compound & space group & case & theory & lowest optical phonon at the zone centre (negative if imaginary) [cm⁻¹] \\
\hline
Ga-I & - & (100) in-plane biaxial strain of +1.2% & DFT (PBE) & 73.54 \\
GaBCO & - & sheet, on the lattice of AlBCO & SevenNet-l3i5 (machine-learned potential) & 67.39 \\
PbGeSi14 & P-42m & - & GFN1-xTB (tight binding) & 54.29 \\
Ga$_4$PAs$_2$Sb & Pm & - & DFT (PBE) & 46.94 \\